According to DFT-PBE, a neutral Na vacancy in ordered Na0.5K0.5Cl (space group R-3m) (28-atom supercell) has an average outward movement of the atoms coordinating the defect site of 0.215 Å and a maximum displacement of a host atom from its unrelaxed position of 0.237 Å.
According to PBE0@PBE, the (001) surface of KNaTe (space group Pnma) (14.1 Å film) has an ionisation energy of 4.48 eV.
According to DFT-PBE, copper(II) oxide (CuO) (space group P42/mmc) has a density of states N(E) averaged over approximately EF ± 0.4 eV of 0.584 states/eV per atom.
According to DFT-PBE, Si2CGe (space group R3m) has a density of states N(E) averaged over approximately EF ± 0.2 eV of 0.097 states/eV per atom.
According to PET-OMat-S (machine-learned potential), an As substitutional on Se in ordered CdSe0.5Te0.5 (space group R3m) (1/7 substitution) has a substitutional energy of 1.47 eV.
At the DFT-PBE level, CsRbNa2H4O4 (space group Cm) (remark: doubtful) shows a harmonic mean of the directional hole effective masses of 1.855 m₀.
At the hybrid DFT (HSE06) level, the elemental silicon-I (110) surface (film thickness: 3.8 Å, termination: H) shows an E_vac − E_CBM of 2.67 eV.
According to r2SCAN+D3(BJ)-ATM, a (110) slab of iridium dioxide (IrO2) (space group Pa-3) (film thickness 8.6 Å) has a specific surface energy of 2.49 J m-2.